| formula | space group | system | method | remark | result |
|---|---|---|---|---|---|
| AgBSe2 | - | film, in (110) orientation,, about 8 Å thick, orientation given in the ordered crystal's axes, with tellurium in place of the outermost selenium | TM | - | ionization potential 5.16 eV |
| tetragonal calcium palladium gallium germanide (CaPd2GaGe) | P4/nmm, tetragonal | (1 0 0) facet, 4.2 Å thick film | r²SCAN | - | density of states within about 0.2 eV of the Fermi level 0.516 states/eV per atom |
| (1 1 0)-oriented orthorhombic KHS surface | Pmc21, orthorhombic | 4.1 Å thick film | GGA-PBEsol | - | electron affinity 1.29 eV |
| cubic iridium silicide (Ir2Si) | Fm-3m, cubic | (1 1 1) facet, 12.9 Å thick film | HSE | - | density of states within about 0.2 eV of the Fermi level 0.539 states/eV per atom |
| (1 1 0)-oriented orthorhombic Mg-Sn compound Mg5Sn2 surface | Ibam, orthorhombic | 13.1 Å thick film | OFR2 | doubtful: it includes the strain energy of another functional's geometry | surface energy 0.53 J/m2 |
| CrRu2Sn | R-3m | - | GGA-PBEsol | doubtful: the average over energy may be far from the value at the Fermi level itself, and can even change the other way | density of states within about 0.4 eV of the Fermi level 0.516 states/eV per atom |
| rhombohedral scandium thallium indium selenide (Sc4Tl3InSe8) | R-3m, rhombohedral | - | r2SCANh+SOC | - | theoretical band gap 0.92 eV |
| hexagonal vanadium gallium carbide (V2GaC) | P63/mmc, hexagonal | iron at the vanadium position (Fe_V), 1 of 16 replaced | GGA-PBEsol | doubtful | net spin moment of the cell 1.175 μB |
| (1 0 1)-oriented tetragonal Au-Cu compound Au4Cu surface | I4/mmm, tetragonal | 8.5 Å thick film | GGA-PBEsol | - | density of states within about 0.2 eV of the Fermi level 0.317 states/eV per atom |
| trigonal titanium lead oxide (Ti6Pb2O) | P-3m1, trigonal | indium at the lead position (In_Pb), 1 of 6 replaced | TM | doubtful: it includes the strain energy of another functional's geometry | substitution energy -0.33 eV |
| orthorhombic ordered Ta0.75Nb0.25Co2 | Imm2, orthorhombic | - | MACE-MPA-0 (machine-learned potential) | - | highest zone-centre vibration of the computed cell 310.9 cm⁻¹; energy of mixing from TaCo2 and NbCo2 in the P63/mmc structure -1.434 meV/atom |
| (1 1 0)-oriented cubic Ti-Mn-Pt-Al compound TiMnPtAl surface | F-43m, cubic | 8.5 Å thick film | HISS | - | electron affinity 4.32 eV |
| LiUN2 | I41/amd | - | PBEsol+D3(BJ) | - | theoretical band gap 0.00 eV |
| (1 1 0)-oriented cubic Sr-Ag-Bi compound Sr2AgBi surface | Fm-3m, cubic | 14.0 Å thick film | r2SCAN+D4 | - | work function 2.93 eV |
| Ni2B2ClF9 | P1 | middle pair | r²SCAN | not the ground state | shortest distance between the two Cl atoms 3.864 Å |
| InPd4Bi2Sb | Imm2 | - | GGA-PBEsol | - | density of states within about 0.4 eV of the Fermi level 0.486 states/eV per atom; shear modulus (Hill average) 26.41 GPa; Young's modulus (Hill average) 73.39 GPa; highest zone-centre vibration of the computed cell 198.7 cm⁻¹; energy of mixing from InPd4Sb3 and InPd4Bi3 in the Imm2 structure 2.790 meV/atom; Poisson's ratio (Hill average) 0.389 |
| tetragonal Nb-Cr-Fe compound Nb5Cr4Fe | P4/mmm, tetragonal | - | MGGAC | - | density of states within about 0.2 eV of the Fermi level 0.869 states/eV per atom; spin polarisation near the Fermi level -44.38 %; largest spin moment on one atom 1.729 μB |
| monoclinic hafnium tantalum carbide (Hf2Ta2C3) | C2/m, monoclinic | (0 0 1) facet, 15.9 Å thick film | r2SCAN+SOC | - | density of states within about 0.2 eV of the Fermi level 0.348 states/eV per atom |
| tantalum selenide (TaSe2) | - | neutral tantalum-on-selenium antisite defect (Ta_Se) in a sheet, 36-atom host supercell | GGA-PBEsol | doubtful | work function 5.36 eV |
| monoclinic La3Ba3AsP2Se3 | Cm, monoclinic | - | GGA-PBEsol | doubtful | mean electronic relative permittivity 9.735; long-wavelength refractive index (mean over directions) 3.120 |
| (1 1 0)-oriented tetragonal V-Ni-Ga compound VNiGa surface | I4mm, tetragonal | 7.5 Å thick film | vdW-DF3-opt1 | - | density of states within about 0.2 eV of the Fermi level 0.969 states/eV per atom |
| Sn2InSbTe5 | Cmc21 | sheet, 2 layers | rVV10 | - | cleavage energy 0.79 J/m2 |
| (0 1 0)-oriented orthorhombic Sr-Mg-In compound SrMg5In6 surface | Cmmm, orthorhombic | 14.2 Å thick film | r²SCAN | doubtful | density of states within about 0.2 eV of the Fermi level 0.428 states/eV per atom |
| trigonal barium titanium manganese oxide (Ba3Ti2MnO9) | P-3m1, trigonal | neutral manganese-on-titanium antisite defect (Mn_Ti), 45-atom host supercell | r2SCAN0 | doubtful: the cells may differ in a second way, such as a distortion that only some of them made, so their differences needn't come from the stated change | theoretical widest gap near the Fermi level 3.311 eV; theoretical gap between filled and empty levels 3.311 eV |